Calculated properties

optB88-vdW//r2SCAN+rVV10 gives H2 adsorbed on a full inhibitor layer of 2,2,6,6-tetramethyl-3,5-heptanedione (enol) (bound by Hthd + OH* → C11H19O2* + H2O; 1.4 per nm²) on amorphous SiO2 with 4.1×10¹⁴ OH/cm² (lateral cell area: 1.45 nm²) (remark: r2SCAN+rVV10 missed its lab check on layers' densities and losses; one patch of a glass that a learned potential made; the reference surface relaxed to a lower form; the slab has a lower form) an energy of molecular adsorption, with negative values meaning bound of -0.10 eV.
B2GP-PLYP-D3(BJ)//ωB97X-D3(BJ) predicts that the gas-phase dissociative electron attachment e⁻ + Ni(CO)3(CNMe) → Ni(CO)3⁻ + CNMe (CNMe: methyl isocyanide) (remark: not checked against measurements; the double hybrid and the other functionals disagree; spin-contaminated) has a thermochemical threshold E_th(0 K) of 0.99 eV.